formula & symmetry & theory & remark & highest phonon wavenumber at q = 0 (without LO–TO splitting) [cm⁻¹] \\
\hline
NaYAsBr & P4/mmm & optB88-vdW & without LO-TO splitting & 194 \\